| compound | functional | remark | result |
|---|---|---|---|
| single Sn adatom at a close-packed step on vicinal Rh(100) | transition-state theory on RPBE with PBEsol's prefactor | the same calculation in r2SCAN+rVV10 missed its lab check on barriers | edge-diffusion jump rate per path along the base of the step at 25 °C 84000 s⁻¹; edge-diffusion jump rate per path along the base of the step at 100 °C 2.7e+06 s⁻¹; edge-diffusion jump rate per path along the base of the step at 250 °C 1.5e+08 s⁻¹; edge-diffusion jump rate per path along the base of the step at 400 °C 1.3e+09 s⁻¹ |
| a single Mg adatom at a B step (with a triangular microfacet) of Ti(0001) | transition-state theory on r2SCAN+rVV10 with PBEsol's prefactor | this method missed its lab check on barriers | edge-diffusion jump rate per path along the base of the step at 25 °C 7.7e+09 s⁻¹; edge-diffusion jump rate per path along the base of the step at 100 °C 2.5e+10 s⁻¹; edge-diffusion jump rate per path along the base of the step at 250 °C 9.6e+10 s⁻¹ |